RbKZn<sub>3</sub>Te<sub>4</sub> in Ima2; r2SCAN+rVV10; ΔH<sub>f</sub>: -0.8 eV/atom
Y<sub>3</sub>NS in C2/m; GGA-PBEsol; ΔH<sub>f</sub>: -1.6 eV/atom
LaMg<sub>5</sub>Sb<sub>9</sub>Se<sub>9</sub>S<sub>11</sub> in P1; r2SCAN meta-GGA; ΔH<sub>f</sub>: -0.8 eV/atom
TaSbO4 in C2/c; r2SCANh; ΔH<sub>f</sub>: -2.3 eV/atom
Sn<sub>2</sub>O in R-3m; r2SCAN meta-GGA; ΔH<sub>f</sub>: -0.5 eV/atom
Zn<sub>4</sub>Sn<sub>2</sub>SeS<sub>3</sub>Cl<sub>8</sub> in Pm; r2SCAN+rVV10; ΔH<sub>f</sub>: -1.1 eV/atom
Ag<sub>4</sub>Bi<sub>2</sub>O<sub>5</sub> in Pnna; r2SCAN+rVV10; ΔH<sub>f</sub>: -0.4 eV/atom
G-La2Si2O7 in P21/c; r2SCAN meta-GGA; ΔH<sub>f</sub>: -3.5 eV/atom